Crystal  Symmetry  Case  Method  Remark  Result
Nb3AsP2  Cm, No. 8  +2.25% equibiaxial strain in (001), other strain components zero  PET-OMAD-S (machine-learned potential)  -  strain energy 18.17 meV/atom; avg. in-plane stress (+ = tension) 7.704 GPa
SiC  P63mc  +1% biaxial strain in the (0001) plane, other dimensions held  PBEsol  -  strain energy 3.787 meV/atom; avg. in-plane stress (+ = tension) 5.821 GPa
Na2TaNbO6  R3, No. 146  +3% biaxial strain parallel to (0001)  r2SCAN  -  strain energy 16.96 meV/atom; avg. in-plane stress (+ = tension) 7.102 GPa
CuPt-ordered InGaP2  R3m, No. 160  +2% biaxial strain parallel to (0001)  PBE  -  strain energy 7.849 meV/atom; avg. in-plane stress (+ = tension) 2.651 GPa
Mg2ZnCdO4  P-4m2, No. 115  +1% axial strain in the [110] direction  PET-OMat-S (machine-learned potential)  -  strain energy 0.279 meV/atom; uniaxial stress (+ tensile, − compressive) 0.643 GPa
MgCdW2O8  P2, No. 3  +3.6% axial strain in the [001] direction  r2SCAN  -  strain energy 8.826 meV/atom; uniaxial stress (+ tensile, − compressive) 6.858 GPa
MgGd2Ge2  P4/mbm  +0.75% uniaxial strain along [001]  MACE-MPA-0 (machine-learned potential)  -  strain energy 0.481 meV/atom; uniaxial stress (+ tensile, − compressive) 0.886 GPa
BaSrHf2O6  P4/mmm  +3% biaxial strain in the (001) plane, other dimensions held  PET-OMat-S (machine-learned potential)  -  strain energy 29.51 meV/atom; avg. in-plane stress (+ = tension) 10.02 GPa
Ga5P2As3  Imm2, No. 44  ε = +2% along [010], all other strain components zero  PET-OMAD-S (machine-learned potential)  -  strain energy 3.427 meV/atom; uniaxial stress (+ tensile, − compressive) 2.512 GPa
ZrWO5  Pmn21, No. 31  +3.6% equibiaxial strain in (010), other strain components zero  PET-OMAD-S (machine-learned potential)  -  strain energy 38.27 meV/atom; avg. in-plane stress (+ = tension) 10.09 GPa
RbKMg2F6  P4/mmm, No. 123  -1.6% biaxial strain parallel to (001)  PBEsol  -  strain energy 3.911 meV/atom; avg. in-plane stress (+ = tension) -2.643 GPa
WO3  Pm-3m  +1.5% biaxial strain in the (001) plane  PET-OMat-S (machine-learned potential)  -  strain energy 11.97 meV/atom; avg. in-plane stress (+ = tension) 8.716 GPa
HfZrCu2Si4  P4mm  +2% biaxial strain in the (001) plane, other dimensions held  PET-OMat-S (machine-learned potential)  -  strain energy 12.03 meV/atom; avg. in-plane stress (+ = tension) 5.968 GPa
Cd4HgS5  Imm2  +2% biaxial strain in the (001) plane  HSE06+D3(BJ)  doubtful: it includes the strain energy of another functional's geometry  strain energy 2.296 meV/atom
TaNb3S8  P2/m  -0.75% biaxial strain in the (001) plane  MACE-MPA-0 (machine-learned potential)  doubtful: it relaxed to a cell whose proportions differ from the given one's by over 8%  strain energy 0.828 meV/atom; avg. in-plane stress (+ = tension) -0.860 GPa
RbOH  Cmcm, No. 63  [010], [001] shear strain component = +4.5%  PET-MAD-S 1.6+D3(BJ) (machine-learned potential)  -  strain energy 0.449 meV/atom; τ 0.227 GPa